r2SCAN+rVV10 run on polar orthorhombic HfO2 (space group Pca2_1) with 6.25% of the cations replaced by Ba and 6.25% by W, stress-free boundary conditions, one quasirandom Hf28Ba2W2O64 simulation cell, whole-cell polarization switching that swaps polar and spacer layers (remark: this method missed its lab check; another path to the same state is lower; real films switch at far lower fields) finished: intrinsic coercive field from the path's steepest slope (forward) = 6.1 MV/cm, intrinsic coercive field from the path's steepest slope (backward) = 9.4 MV/cm
rev-vdW-DF2 run on solid PbZn(hfac)4, molecular crystal, space group P21/c, 8 formula units per primitive cell, an ordered model of a disordered crystal (remark: the crystal wasn't fully relaxed) finished: mean Pb-O bond length = 2.415 Å, mean Zn-O bond length = 2.043 Å, shortest intermolecular O-C contact = 2.85 Å, shortest intermolecular F-C contact = 2.97 Å, shortest intermolecular F-H contact = 2.48 Å, shortest intermolecular Pb-O contact = 2.94 Å
LAK ΔSCF on r2SCAN geometries run on amorphous In-Zn oxide (In:Zn = 2:1), O atom (neighbours In at 2.04 Å (which has 6 O), In at 2.05 Å (5 O), In at 2.11 Å (5 O)), defect-free, quenched sample 8 (remark: not checked against measurements; a learned potential made the glass) finished: core-level O 1s binding-energy shift (relative to its element's mean in the defect-free film) = -0.33 eV
r2SCAN on r2SCAN+rVV10 geometries run on unsupported ultrathin film of rutile-phase GeO2 (P42/mnm) consisting of 10 cation planes parallel to (001), (2×2) surface cell of 78 Å², 4 HF adsorbed per side (remark: not checked against measurements; sensitive to the arrangement of H) finished: magnitude of the difference between its faces' vacuum levels = 0.00 eV
binary-encounter-Bethe (BEB) theory on G0W0 levels//ωB97X-D3(BJ) run on gaseous MoO2(NH2)2, name: diamidodioxomolybdenum (remark: not checked against measurements) finished: peak total electron-impact ionization cross section = 13.3 Å², electron energy at the peak of the ionization cross section = 85 eV
B3LYP-D4/C-PCM with 12 explicit outer waters run on Co(C6H18N4)(H2O)2²⁺ (aq), octahedral, quartet, ligand bound by 4 amine N; ligand, in any protonation state: triethylenetetramine finished: mean bond length from Co to the ligand's amine N = 2.175 Å, mean bond length from Co to water = 2.175 Å, number of hydrogen bonds donated to the outer waters = 7, number of hydrogen bonds accepted from the outer waters = 2
LAK on r2SCAN geometries run on amorphous Ga2O3, Ga atom (bonded to 4 O; 3.11 Å from the defect) at interstitial H (charge +1; as a hydroxyl; nearest metals Ga at 2.4 Å, Ga at 2.7 Å, Ga at 3.1 Å, Ga at 3.3 Å and Ga at 3.3 Å) (remark: such values missed their lab check; a learned potential made the glass) finished: quadrupole coupling C_Q of ⁷¹Ga = -21.5 MHz
PBEsol run on cubic cadmium telluride (CdTe) (space group F-43m, no. 216), under [111] uniaxial compressive stress finished: true compressive stress (at 0.8% compressive strain) = 0.41 GPa, true compressive stress (at 2% compressive strain) = 1.03 GPa, true compressive stress (at 4% compressive strain) = 1.98 GPa, true compressive stress (at 6% compressive strain) = 2.87 GPa, true compressive stress (at 8% compressive strain) = 3.71 GPa, true compressive stress (at 10% compressive strain) = 4.50 GPa
HSE06 + one-dimensional multiphonon theory run on gallium nitride (GaN), iron–fluorine complex (Fe_{Ga}–F_{i}), total spin moment of 4 μB in the 0 charge state and 5 μB in the -1 charge state (remark: the same atoms are lower as another defect; from an extrapolated curve; near or past the s-wave limit, so it only shows fast capture; such values missed their lab check badly, and real capture can be far faster) finished: direct multiphonon capture cross-section at 300 K (hole capture at charge -1) = 8.4e-14 cm², direct multiphonon capture cross-section at 150 K (hole capture at charge -1) = 1.4e-13 cm², direct multiphonon capture cross-section at 450 K (hole capture at charge -1) = 6.8e-14 cm², direct multiphonon capture coefficient at 300 K (hole capture at charge -1) = 8.4e-07 cm³/s, activation energy of the capture cross-section near 300 K (hole capture at charge -1) = -0.01 eV
transition-state theory on r2SCAN+rVV10 run on fluorinated monoclinic HfO2(-111), with 18.3 F per nm², ligand transfer F* + AlCl2(CH3) → Cl* + AlFCl(CH3), which hands Cl to a top Hf atom (originally bonded to 5 F and 3 O), 1.31 nm² cell (remark: this method missed its lab check on barriers; a higher saddle may lie on the way; a lower path may exist; other bonds change too; the barrier may be largely the molecule's release from another site; the products lie above the transition state; the starting site has a lower form; the surface is metastable, as it has a lower form) finished: log10 of the rate of crossing the barrier in s⁻¹ (from the gas at 1 Torr, per free site, 250 °C) = -2.2, log10 of the rate of crossing the barrier in s⁻¹ (from the gas at 1 Torr, per free site, 350 °C) = -1.9, log10 of the rate constant of crossing the barrier in s⁻¹ (from the adsorbed state, 150 °C) = -5.5, log10 of the rate constant of crossing the barrier in s⁻¹ (from the adsorbed state, 250 °C) = -2.1, log10 of the rate constant of crossing the barrier in s⁻¹ (from the adsorbed state, 350 °C) = 0.2
r2SCAN + one-dimensional multiphonon theory with HSE06 coupling run on gallium phosphide (GaP), titanium-on-gallium substitution (TiGa), total spin moment of 1 μB in the 0 charge state and 2 μB in the -1 charge state (remark: other routes probably dominate; such values missed their lab check badly, and real capture can be far faster) finished: direct multiphonon capture cross-section at 300 K (electron capture at charge 0) = 7.7e-22 cm²
HISS run on O vacancy near the interface in Hf0.5Zr0.5O2/SiO2/Si(001), 3.6 Å into the amorphous Hf0.5Zr0.5O2 from interface 2, the first interface of SiO2 with Hf0.5Zr0.5O2, at a site bonded to 1 Hf + 3 Zr (remark: one site in one model; the defect moves or rebonds away from this site; not converged with the cell's size; a lower structure may be missing; the same calculation in HSE06 missed its lab check) finished: transition level above valence band of Si (+2/0) = 1.32 eV
harmonic transition-state theory on rev-vdW-DF2 run on the reaction Ir(C2H4)2(acac)* → Ir(CH3C(O)CC(CH3)O)(C2H4)2* + H* on Ir(111) precovered with 5.6 CO per nm², 1.61 nm² cell, acac: acetylacetonate (remark: this method missed its lab check on clean surfaces' barriers; the barrier may be too high, as the path starts above the reactants' lowest state; may be too fast, as any rise to the separated fragments isn't counted) finished: log10 of the forward rate constant in s⁻¹ (200 °C) = 4.6, log10 of the forward rate constant in s⁻¹ (300 °C) = 6.0, log10 of the forward rate constant in s⁻¹ (400 °C) = 6.9, log10 of the reaction probability per collision from the gas (300 °C, if the layer doesn't block it) = -0.6
r2SCAN run on amorphous In-Ga-Zn oxide (In:Ga:Zn = 5:1:3), O atom (bonded to 4 In; 3.19 Å from the defect) at an O vacancy (charge 0; the missing O was bonded to 2 In and 2 Zn; nearest metals Zn at 1.6 Å, Zn at 1.7 Å, In at 2.0 Å, In at 2.3 Å and Ga at 3.3 Å) (remark: not checked against measurements; a learned potential made the glass; the structure isn't a minimum in HSE06; with the core hole its sign may differ) finished: initial-state O 1s binding-energy shift (relative to its element's mean in the defect-free film) = 0.07 eV, initial-state O 1s binding-energy shift (relative to the same atom without the defect) = 0.04 eV
binary-encounter-Bethe (BEB) theory on G0W0 levels//ωB97X-D3(BJ) run on gaseous tmeda, name: tetramethylethylenediamine (remark: not checked against measurements) finished: electron energy at the peak of the ionization cross section = 74 eV
HSE06 run on β-N4Si3 (space group P6_3/m, no. 176), silver-on-silicon substitution (AgSi), charge 0, spin 3/2, about Cs symmetry, nucleus: N with 2 Si at 1.67 to 1.68 Å and 1 Ag at 2.01 Å, 3.35 Å from the atom with the most spin, mean of 2 alike finished: principal ¹⁴N hyperfine value (smallest in size) = 2.22 MHz, principal ¹⁴N hyperfine value (middle in size) = 5.38 MHz, principal ¹⁴N hyperfine value (largest in size) = 14.4 MHz, core-polarization part of the isotropic ¹⁴N hyperfine coupling = -5.18 MHz
r2SCAN ΔSCF run on zinc oxide (ZnO), silver–gallium complex (AgZn–GaZn), charge 0, atom: Ag with 4 O at 2.24 to 2.37 Å, part of the defect (remark: such values missed their lab check, which had only other elements) finished: core-level Ag 3d binding-energy shift (relative to Ag on Zn's site at charge -1) = 0.50 eV, initial-state part of the Ag 3d shift (relative to Ag on Zn's site at charge -1) = 0.50 eV, final-state (screening) part of the Ag 3d shift (relative to Ag on Zn's site at charge -1) = 0.00 eV
harmonic transition-state theory on r2SCAN+rVV10//rev-vdW-DF2 run on reaction Al(N(CH3)2)2(iPr-amd)* → Al(N(CH3)2)2* + iPr-amd* on Al-terminated NiAl(100), iPr-amd: N,N'-diisopropylacetamidinate (remark: the same calculation in rev-vdW-DF2 missed its lab check on barriers) finished: log10 of the forward rate constant in s⁻¹ (200 °C) = 3.9, log10 of the forward rate constant in s⁻¹ (300 °C) = 5.5, log10 of the forward rate constant in s⁻¹ (400 °C) = 6.7, log10 of the backward rate constant in s⁻¹ (300 °C, per site at unit coverages) = -4.4, log10 of the reaction probability per collision from the gas (300 °C) = 0.0
r2SCAN ΔSCF on r2SCAN+rVV10 geometries run on clean (100)-oriented TiN surface, N atom (bonded to H and 2 C, and to Ti of the surface) of intact adsorbed HNEtMe, adsorbed at a surface density of 0.86 × 10¹⁴ per cm² (remark: not checked against measurements) finished: initial-state part of the N 1s shift (relative to N bonded to H and 2 C in gaseous HNEtMe, after adding the adsorbate-free surface's work function) = 1.52 eV
PBEsol run on Mo(110) with no preadsorbed species, band of the symmetric C-H stretch of CH3 bonded to N (one mode per cell) at the reacting site after the step NMe2* → NMe* + CH3* (earlier: NMe2 is adsorbed alone), supercell cross-section 1.1 nm² (remark: such values missed their lab check in r2SCAN+rVV10; the product may have lower forms) finished: harmonic wavenumber = 2903 cm-1
HSE06 run on Si, indium–zinc complex (InSi–ZnSi), most stable configuration of each charge state finished: transition level above valence band (0/-1) = 0.25 eV, pressure coefficient of the transition level's height above the valence band (0/-1) = -2 meV/GPa, pressure coefficient of the transition level's depth below the conduction band (0/-1) = -16 meV/GPa
r2SCAN run on amorphous indium gallium zinc oxide with an atomic ratio of In:Ga:Zn = 1:1:4, O atom (bonded to 1 In and 3 Zn; 2.94 Å from the defect) at an O vacancy (charge 0; the missing O was bonded to 1 Ga and 2 Zn; nearest metals Ga at 1.5 Å, Zn at 1.7 Å, Zn at 2.2 Å, Zn at 3.1 Å and Zn at 3.2 Å) (remark: not checked against measurements; a learned potential made the glass; with the core hole its sign may differ) finished: initial-state O 1s binding-energy shift (relative to its element's mean in the defect-free film) = 0.34 eV, initial-state O 1s binding-energy shift (relative to the same atom without the defect) = 0.06 eV
HSE06-D3(BJ)//r2SCAN+rVV10 run on LaCl3 bulk (space group P63/m), etch reaction LaCl3(s) + 2 NMe3(g) → LaCl3(NMe3)2(g) (remark: only r2SCAN+rVV10 has a lab check's verdict) finished: overall reaction energy per atom removed = 0.98 eV
r2SCAN+rVV10 run on triclinic Ge4SSe3 (space group P-1, no. 2), titanium-on-germanium substitution (TiGe), ordered alloy, host site 2i (neighbors: 1 × S, 2 × Se, ⟨d⟩ = 2.53 Å) finished: distance from the Ti atom to its nearest neighbour, S (charge +1) = 2.38 Å, displacement of the Ti atom from the lattice site (charge +1) = 0.53 Å, distance from the Ti atom to its nearest neighbour, S (charge 0) = 2.47 Å, displacement of the Ti atom from the lattice site (charge 0) = 0.62 Å, distance from the Ti atom to its nearest neighbour, S (charge -1) = 2.52 Å, displacement of the Ti atom from the lattice site (charge -1) = 0.70 Å
HSE06 + one-dimensional multiphonon theory run on zinc selenide (ZnSe), phosphorus-on-selenium substitution (PSe), total spin moment of 0 μB in the +1 charge state and 1 μB in the 0 charge state (remark: one vibration describes it poorly; other routes probably dominate; such values missed their lab check badly, and real capture can be far faster) finished: direct multiphonon capture cross-section at 300 K (electron capture at charge +1) = 6.3e-18 cm², direct multiphonon capture cross-section at 150 K (electron capture at charge +1) = 5.2e-18 cm², direct multiphonon capture cross-section at 450 K (electron capture at charge +1) = 5.6e-18 cm², direct multiphonon capture coefficient at 300 K (electron capture at charge +1) = 2e-10 cm³/s, activation energy of the capture cross-section near 300 K (electron capture at charge +1) = 0.00 eV
DD-RSH-CAM run on rhombohedral BaO3Ti (space group R3m, no. 160), platinum interstitial (Pt_{i}) (remark: a lower state may be missing; spin-orbit coupling matters here, and is left out; less sure for a partly filled d or f shell; this method missed its lab check) finished: transition level above valence band (+4/+3) = 1.11 eV, transition level below conduction band (+4/+3) = 4.08 eV, transition level above valence band (+3/+2) = 1.37 eV, transition level below conduction band (+3/+2) = 3.82 eV, transition level above valence band (+2/+1) = 3.89 eV, transition level below conduction band (+2/+1) = 1.30 eV
r2SCAN with a full core hole run on amorphous InGaO_x (In/Ga = 2/1), O atom (neighbours Ga at 1.85 Å (which has 4 O), In at 2.19 Å (5 O), In at 2.20 Å (6 O), In at 2.39 Å (6 O); 2.52 Å from the defect) at an O vacancy (charge +2; the missing O was bonded to 3 In; nearest metals In at 1.8 Å, In at 2.1 Å, In at 2.5 Å, In at 3.3 Å and Ga at 3.3 Å) (remark: such values missed their lab check; a learned potential made the glass; includes a lasting rearrangement of the glass) finished: shift of the onset of the O K-edge absorption (relative to the same atom without the defect) = 0.00 eV, shift of the centroid of the O K-edge absorption (relative to the same atom without the defect) = -0.08 eV
LAK on r2SCAN geometries run on amorphous GaZnO_x (Ga/Zn = 1/5), O atom (bonded to 1 Ga and 2 Zn at 1.82 to 1.97 Å) (the higher in coupling of 2 such), defect-free, melt-quenched sample 4 (remark: such values missed their lab check; a learned potential made the glass) finished: quadrupole coupling C_Q of ¹⁷O = 5.18 MHz
r2SCAN run on cubic beryllium telluride (BeTe) (space group F-43m, no. 216), cleavage along the (110) plane, beryllium and tellurium in the top layer of each fracture surface, split between planes spaced 2.00 Å apart finished: traction (at a rigid opening of 1.4 Å) = 5.92 GPa, traction (at a rigid opening of 1.9 Å) = 2.91 GPa, traction (at a rigid opening of 2.6 Å) = 1.10 GPa, traction (at a rigid opening of 3.6 Å) = 0.28 GPa
HSE06-D3(BJ)//r2SCAN+rVV10 with a CCSD(T) cluster correction run on α-quartz SiO2(0001), fully dehydroxylated, Si–O–Si bridged, etch step (*O)SiF3 + H2O(g) → *OH + SiF3(OH)(g) (H2O breaking the last Si-O back bond; once the site has reacted with 3 HF), supercell cross-section 1.44 nm² (remark: not checked against measurements) finished: adsorption energy before reaction (negative if bound) = -0.55 eV, reaction energy (from the separated reactants to the separated products) = 0.23 eV, reaction energy (from the separated reactants to the adsorbed products, before desorption) = -0.39 eV, desorption energy of the gaseous product = 0.63 eV
HISS run on a Si dangling bond (backed by three C) with added Cl near the interface of SiO2 on the polar faces of 4H-SiC (model 2), 0.8 Å into the 4H-SiC from interface 1, the Si face, (0001), of 4H-SiC against SiO2 (remark: one site in one model; shallow levels aren't counted; a lower structure may be missing) finished: stable charge across the gap of 4H-SiC = 0.00 e
transition-state theory on PBEsol with r2SCAN+rVV10's prefactor run on a single Cl adatom on monolayer 1T-PtSe2 (remark: the same calculation in r2SCAN+rVV10 missed its lab check on barriers) finished: rate per path of hopping in the easiest direction (25 °C) = 1.8e+09 s⁻¹, rate per path of hopping in the easiest direction (100 °C) = 7.6e+09 s⁻¹, rate per path of hopping in the easiest direction (250 °C) = 3.9e+10 s⁻¹, rate per path of hopping in the easiest direction (400 °C) = 9.7e+10 s⁻¹